r²SCAN on r²SCAN+rVV10 geometries gives a vacuum-separated HfO2 (-111) slab containing 2 cation layers and constructed from the monoclinic structure (space group P21/c) (in-plane lattice relaxed, with areas as cut, bare) (remark: not checked against measurements) a surface energy (mean of both faces) of 1.17 J/m², an energy relative to the bulk monoclinic (P21/c) phase of 791.7 meV per cation and a magnitude of the difference between its faces' vacuum levels of 0.00 eV. PBEsol on r²SCAN+rVV10 geometries gives a vacuum-separated Hf0.5Zr0.5O2 (111) slab containing 5 cation layers and constructed from the monoclinic structure (space group P21/c) (Hf and Zr in alternate planes, at +1.5% biaxial strain, bare) (remark: not checked against measurements) a surface energy (mean of both faces, relative to the equally strained crystal) of 1.39 J/m², an energy relative to the bulk monoclinic (P21/c) phase without strain of 453.4 meV per cation, an energy of the equally strained crystal that it was cut from relative to the bulk monoclinic (P21/c) phase without strain of 14.7 meV per cation and a magnitude of the difference between its faces' vacuum levels of 0.01 eV. PBEsol on r²SCAN+rVV10 geometries gives a vacuum-separated ZrO2 (-111) slab containing 3 cation layers and constructed from the monoclinic structure (space group P21/c) (with 4 H2O taken up on each face per 44 Å² cell) (remark: the same calculation in r2SCAN+rVV10 missed its lab check) a surface energy (mean of both faces, relative to the crystal and free H2O at 0 K) of -0.49 J/m² and an energy change from the bare film (per H2O taken up, negative if favorable) of -1.088 eV.